Simulation summary

- Sr$_2$AlTaO$_6$ [P4/mmm, no. 123], on the lattice of Ba2AlTaO6: MACE-MPA-0 (machine-learned potential) shear modulus (Hill average) 83.31 GPa, Young's modulus (Hill average) 201.9 GPa, elastic constant C11 239.8 GPa, elastic constant C12 67.28 GPa, elastic constant C13 71.40 GPa, elastic constant C33 164.3 GPa
- InAlO$_3$ [R$\bar{3}$c, no. 167]: PBEsol shear modulus (Hill average) 76.41 GPa, Young's modulus (Hill average) 203.0 GPa, elastic constant C11 328.9 GPa, elastic constant C12 228.9 GPa, elastic constant C13 95.48 GPa
- Y3ScMg4 [Im-3m]: PET-OMat-S (machine-learned potential) shear modulus (Hill average) 22.32 GPa, Young's modulus (Hill average) 56.81 GPa, elastic constant C11 52.95 GPa, elastic constant C12 36.02 GPa, elastic constant C44 41.70 GPa
- PbSnC$_2$ [P3m1, no. 156]: PET-MAD-S 1.6 (machine-learned potential) shear modulus (Hill average) 72.20 GPa, Young's modulus (Hill average) 172.0 GPa, elastic constant C11 201.3 GPa, elastic constant C12 57.59 GPa, elastic constant C13 23.98 GPa, elastic constant C33 221.0 GPa
- Cd$_2$Bi$_2$O$_7$ [Fd$\bar{3}$m, no. 227]: MACE-MPA-0 (machine-learned potential) shear modulus (Hill average) 52.65 GPa, Young's modulus (Hill average) 134.9 GPa, elastic constant C11 179.3 GPa, elastic constant C12 64.46 GPa, elastic constant C44 49.68 GPa, Poisson's ratio (Hill average) 0.281
- InAl$_2$Bi$_3$ [P3m1, no. 156], on the lattice of InAl2Sb3: PET-OMat-S (machine-learned potential) shear modulus (Hill average) 16.16 GPa, Young's modulus (Hill average) 44.23 GPa, elastic constant C11 80.28 GPa, elastic constant C12 45.06 GPa, elastic constant C13 40.89 GPa, elastic constant C33 91.40 GPa
- wurtzite CdTe: rev-vdW-DF2 shear modulus (Hill average) 12.13 GPa, Young's modulus (Hill average) 32.87 GPa, elastic constant C11 54.75 GPa, elastic constant C12 31.63 GPa, elastic constant C13 25.20 GPa; vs observed: CdTe (F-43m): shear modulus 14.2 GPa; CdTe (zincblende, F-43m): Young's modulus 37 GPa
- CSi9 [I-4m2]: PBE shear modulus (Hill average) 66.37 GPa, Young's modulus (Hill average) 162.7 GPa, elastic constant C11 186.9 GPa, elastic constant C12 44.08 GPa, elastic constant C13 63.87 GPa, elastic constant C33 171.8 GPa